Simulation summary

| crystal | space group | system | method | shortest distance from Zr to the nearest Zr [Å] | shortest distance from Zr to the nearest Rh [Å] | shortest distance from Rh to the nearest Rh [Å] |
|---|---|---|---|---|---|---|
| Rh | Fm-3m | randomly placed Zr atoms on Rh sites, 12.0 per 100 lattice sites | DFT (PBEsol) | 2.83 | 2.54 | 2.58 |